DFT results

We ran DFT-HSE06 on N substituting for O (site 2 of 4) in tetragonal Ba3ZrTa2O9 [P4/mmm, No. 123] (1 of 18 replaced) and found that its D(E) averaged from about 0.4 eV below to about 0.4 eV above EF is 0.163 states/eV per atom.